First-principles data

formula; space group; case; method; remark; result; observed
La2Pt; Pnma; H(i); r2SCAN meta-GGA; -; "single-atom hydrogen binding energy in the host 0.65 eV; relaxation volume of one H interstitial 7.0 Å^3; total magnetic moment of the cell with one extra H atom relative to the pristine cell 0.00 Bohr magnetons"; -
Lu2Co3Ga (11-22); P63/mmc; -; r2SCAN meta-GGA; -; surface energy per unit area 1.78 J/m^2; -
SbAs3O6; P212121; -; r2SCAN+rVV10; -; "Wulff-averaged surface energy 0.27 J/m^2; percentage of total facet area from the dominant form in the equilibrium morphology 63 %; ECS flatness 1.67; sphericity Ψ of the equilibrium particle shape 0.80; formation energy at a particle size of 5 nm -1.264 eV/atom"; -
GeTa4Te4 (120); Pbam; -; r2SCAN+rVV10; -; surface energy per unit area 0.18 J/m^2; -
BaCuGe (10-11); P63/mmc; -; r2SCAN meta-GGA; -; surface energy per unit area 0.75 J/m^2; -
Ni2TiSi2O8; P21; -; r2SCAN+U; -; total magnetic moment per atom 0.00 μB/atom; -
KGeP; R3m; -; HSE06+D3; -; formation enthalpy -0.38 eV/atom; -
CuHgBe2GaTe5; C2221; -; r2SCAN+rVV10; -; "calculated density 6.22 g/cm3; energy above the lowest-energy combination of other phases 27 meV atom⁻¹; cohesive energy of the solid 3.12 eV/atom"; -
CdZn3In2Al2As4S4 (112); Cmm2; -; r2SCAN meta-GGA; -; surface energy per unit area 0.54 J/m^2; -
MoZn4In8Sn3Sb15O; Pm; -; r2SCAN+rVV10; -; "calculated density 5.80 g/cm3; energy above the lowest-energy combination of other phases 135 meV atom⁻¹; cohesive energy of the solid 2.89 eV/atom; total density of states (TDOS) at EF 0.08 per eV per atom"; -
Cu3VTe2S2; Cmm2; -; HSE06 hybrid DFT; -; calculated band gap Eg 1.24 eV; -
silicon; I-43m; -; r2SCAN meta-GGA; -; "G-modulus 52 GPa; Young's modulus of elasticity 129 GPa"; Si (Fd-3m): shear modulus 66.2 GPa, Young's modulus 165 GPa
CuGe2N3; Cmc21; -; r2SCAN meta-GGA; -; total magnetic moment per atom 0.00 μB/atom; -
Co3ZnB2 (11-21); P6/mmm; no spin; r2SCAN meta-GGA; -; workfunction 5.11 eV; -
Sr9Ge2S8 (102); P2; -; r2SCAN meta-GGA; -; surface energy per unit area 0.37 J/m^2; -
Al3O3(PO4); C2; (310) face; r2SCAN meta-GGA; -; surface energy per unit area 0.97 J/m^2; -
VCr2C2; Cmcm; -; r2SCAN meta-GGA; -; "calculated density 6.18 g/cm3; energy above the lowest-energy combination of other phases 79 meV atom⁻¹; total density of states (TDOS) at EF 0.60 per eV per atom"; -
TiGe2O6; P42/mnm; -; HSE06 hybrid DFT; -; mean atomic volume 9.6 A^3/atom; -
KWN2; P63/mmc; -; a learned potential, on a structure that the potential relaxed and DFT didn't; -; "equilibrium volume V0 from ML force field relaxation only (no DFT relaxation) 12.43 A^3/atom; formation energy from a machine-learning potential on its own relaxed structure without DFT relaxation -0.254 eV/atom; energy relative to competing phases from a machine-learning potential, on a geometry optimized with the potential but not with DFT 169 meV atom⁻¹"; -
scheelite-type holmium arsenate; -; -; r2SCAN+rVV10; -; B0 174 GPa; -
KSr2YPtZn3; Cm; -; r2SCAN+rVV10; -; total magnetic moment per atom 0.00 μB/atom; -
Y2MnRh5B2; P4/mbm; -; r2SCAN meta-GGA; -; "largest local moment 4.07 Bohr magnetons; Js 0.00 T; magnitude of the spin polarisation of the Fermi-level density of states 0.00 %; energy by which FM order is favored over the best competing order -6 meV per magnetic atom"; -
NiCoTe2 (01-12); P-3m1; -; r2SCAN meta-GGA; -; surface energy per unit area 0.33 J/m^2; -
SrBr2; P-3m1; -; HSE06 hybrid DFT; -; calculated band gap Eg 5.51 eV; -
Ag5V2O8; P-4; neutral O vacancy, O-rich; r2SCAN meta-GGA; -; defect formation enthalpy ΔHf 0.47 eV; -
VMo; Pm-3m; -; r2SCAN meta-GGA; -; "energy above the lowest-energy combination of other phases -1 meV atom⁻¹; total density of states (TDOS) at EF 0.61 per eV per atom"; -
NaScHf2S6; P-31m; -; r2SCAN meta-GGA; -; calculated band gap Eg 1.76 eV; -
Cs2TeSe4; C2; -; r2SCAN+rVV10; -; total magnetic moment per atom 0.00 μB/atom; -
K2PbSnI2Cl4 (011); P21/c; -; r2SCAN+rVV10; perhaps lowered by a distortion; surface energy per unit area 0.24 J/m^2; -
NiRh; I41/amd; -; r2SCAN meta-GGA; -; calculated band gap Eg 0.00 eV; -
Cd2BeO3; Cmc21; N(O); the study of a defect (r2SCAN, against HSE06's band edges); -; formation energy of the defect with the Fermi level at mid-gap, under growth conditions that favour it 3.30 eV; -
Ba3ScPt2Zn2O3; P4/nmm; -; r2SCAN meta-GGA; -; formation enthalpy -1.99 eV/atom; -